Simulation summary

[r²SCAN ΔSCF on r²SCAN+rVV10 geometries] monoclinic HfO2(001) after amination, with bridge-bonded NH2 at 3.8 nm⁻² and bridge-bonded OH at 3.8 nm⁻², O atom (bonded to O, and to N of the surface) of intact adsorbed O3, areal coverage of 0.95 per square nanometer (remark: its lab check passed, but had no case like this; the surface is metastable, as it has a lower form; at best metastable, as a reacted form is lower; a bond of the surface opens): initial-state part of BE(O 1s) − BE(substrate O 1s) = 3.09 eV
[PBEsol ΔSCF on HSE06 geometries] amorphous HfO2 on amorphous InGaZnO4, O atom (bonded to 1 H at 0.98 Å and 2 Ga at 1.86 to 1.90 Å; bonded to the added H; 4.2 Å into the amorphous InGaZnO4 from the interface) at a Ga vacancy with added 2 H (charge +2; spin moment 1 μB; 2.3 Å into the amorphous InGaZnO4 from the interface) in a stack (remark: atoms' shifts narrowly missed their lab check; one small model of the interface; includes a wider rearrangement of the stack; atoms move off their sites): O 1s core-level shift in the initial-state approximation, with respect to the same atom in the absence of the defect = 0.80 eV, final-state component of the O 1s CLS vs. the same atom in the defect-free cell = 0.64 eV
[r²SCAN ΔSCF on r²SCAN+rVV10 geometries] hydroxyl-covered (0001) face of alpha-Al2O3 bearing 15.3 bridged OH groups per square nanometre, surface O atom (bonded to 2 Al, and to Sb of the adsorbate; accepting an H bond from O; level with the adsorbate-free surface's top heavy atom) beside the adsorbed product of the step O-H* + Sb(OEt)3 → O-Sb(OEt)2* + EtOH, areal coverage of 0.73 per square nanometer (remark: its lab check passed, but had no case like this; the product may have lower forms): initial-state part of BE(O 1s) − BE(substrate O 1s) = 0.39 eV
[r²SCAN ΔSCF on r²SCAN+rVV10 geometries] SiO2(101) (α-cristobalite, single SiOH: 4.9 nm⁻²), O atom (in C4FeO4; bonded to C; O-C 1.14 Å; one of 2 alike) of the adsorbed product of the step Fe(CO)5 → Fe(CO)4* + CO, areal coverage of 0.61 per square nanometer (remark: its lab check passed, but had no case like this; the product may have lower forms): initial-state part of BE(O 1s) − BE(substrate O 1s) = 1.75 eV
[PBEsol ΔSCF on HSE06 geometries] SiO2/GaN stack with interfaces on the polar GaN faces, O atom (bonded to 1 Si at 1.59 Å and 1 Ga at 1.80 Å with an angle of 126°; 4.1 Å from the defect's centre; 0.9 Å into the amorphous SiO2 from the interface at the Ga face (0001) of GaN) at an N vacancy with added O (charge 0; spin moment 1 μB; 1.4 Å into the GaN from the interface at the Ga face (0001) of GaN) in a stack (remark: atoms' shifts narrowly missed their lab check; one small model of the interface): initial-state term of the O 1s XPS chemical shift, measured from the mean peak position within the amorphous SiO2 layer of the model without the defect = -0.52 eV, final-state relaxation component of the oxygen 1s photoemission shift from the average line inside the amorphous SiO2 before the defect is introduced = -1.05 eV
[r²SCAN ΔSCF on r²SCAN+rVV10 geometries] bare In0.5Ga0.5As(110), O atom (bonded to Ru, and to 2 In of the surface) of intact adsorbed RuO4, coverage 0.69 per nm² (remark: not checked against measurements; the alloy is an ordered stand-in; a bond of the surface opens): initial-state component of the O 1s binding energy shift with respect to O bound to Ru in gaseous RuO4 = -2.18 eV
[PBEsol ΔSCF on HSE06 geometries] Al2O3 on (0001) Al0.25Ga0.75N, O atom (bonded to 2 Al at 1.82 to 1.83 Å and 1 Ga at 1.95 Å; 2.5 Å from the defect's centre; 1.0 Å into the amorphous Al2O3 from the interface at the Ga face (0001) of Al0.25Ga0.75N) at an O vacancy (charge +1; spin moment 1 μB; 3.0 Å into the amorphous Al2O3 from the interface at the Ga face (0001) of Al0.25Ga0.75N) in a stack (remark: atoms' shifts narrowly missed their lab check; one small model of the interface; the glass has partly ordered): O 1s core-level shift in the initial-state approximation, with respect to the same atom in the absence of the defect = 0.75 eV, final-state component of the O 1s CLS vs. the same atom in the defect-free cell = -0.25 eV
[r²SCAN ΔSCF on r²SCAN+rVV10 geometries] (0001) face of wurtzite-structure ZnO after hydroxylation, carrying 5.6 OH bridges per nm², O atom (in HO2; bonded to O, and to 2 Zn of the surface) of the adsorbed product of the step OH* + H2O2 → OOH* + H2O, areal coverage of 0.92 per square nanometer (remark: the slab has an unscreened polarization field; the slab's own field lowers the top's lines by roughly 0.2 eV against the substrate's; the product may have lower forms): initial-state part of BE(O 1s) − BE(substrate O 1s) = 0.81 eV
[r²SCAN ΔSCF on r²SCAN+rVV10 geometries] bare bixbyite In2O3(111), O atom (bonded to Mo) of intact adsorbed MoO2Cl2, coverage 0.56 per nm² (remark: its lab check passed, but had no case like this; at best metastable, as a reacted form is lower): initial-state part of BE(O 1s) − BE(substrate O 1s) = 1.59 eV
[r²SCAN ΔSCF] HfZrO4 in Pc, Sr on Hf's site next to Y on Hf's site, polar orthorhombic phase, Hf and Zr in alternate (001) planes, charge -1, atom: O with 1 O at 1.49 Å, 1 Zr at 2.14 Å, 1 Y at 2.24 Å and 1 Sr at 2.48 Å, 2.2 Å from the defect (remark: such values missed their lab check): initial-state contribution to the O 1s core-level shift relative to the same site in the perfect crystal = 2.77 eV
[r²SCAN ΔSCF on r²SCAN+rVV10 geometries] bare TiO2 anatase (101) surface, O atom (bonded to H and O; donating an H bond to O) of intact adsorbed H2O2, areal coverage of 0.86 per square nanometer: initial-state part of BE(O 1s) − BE(substrate O 1s) = 1.42 eV
[r²SCAN ΔSCF on r²SCAN+rVV10 geometries] bare InP(110), O atom (bonded to O, and to In of the surface) of intact adsorbed O2, coverage 0.68 per nm² (remark: not checked against measurements; a bond of the surface opens): initial-state contribution to the O 1s core-level shift relative to O bonded to 2 H in gas-phase H2O = 1.67 eV
[r²SCAN ΔSCF on r²SCAN+rVV10 geometries] clean β-Ga2O3(010) slab, O atom (bonded to Mo, and to Ga of the surface) of intact adsorbed MoO2Cl2, areal coverage of 0.73 per square nanometer (remark: not checked against measurements; the surface is metastable, as it has a lower form; at best metastable, as a reacted form is lower): initial-state component of the O 1s binding energy shift with respect to O bound to Mo in gaseous MoO2Cl2 = -0.03 eV
[r²SCAN ΔSCF on r²SCAN+rVV10 geometries] clean monoclinic ZrO2(-111) surface, O atom (bonded to O and 2 Zr of the surface) of adsorbed atomic O, areal coverage of 0.75 per square nanometer (remark: not checked against measurements): initial-state contribution to the O 1s core-level shift relative to O bonded to 2 H in gas-phase H2O = 1.81 eV
[PBEsol ΔSCF on HSE06 geometries] SiO2 on Si(111), O atom (bonded to 2 Si at 1.63 to 1.64 Å with an angle of 150°; 0.0 Å from the defect's centre; 4.2 Å into the amorphous SiO2 from the interface) at an O dangling bond (backed by one Si) (charge 0; spin moment 1 μB; 4.2 Å into the amorphous SiO2 from the interface) in a stack (remark: atoms' shifts narrowly missed their lab check; one small model of the interface; atoms move off their sites; the defect has rebonded away from its first site): initial-state term of the O 1s XPS chemical shift, measured from the mean peak position within the amorphous SiO2 layer of the model without the defect = 0.18 eV, final-state relaxation component of the oxygen 1s photoemission shift from the average line inside the amorphous SiO2 before the defect is introduced = -0.32 eV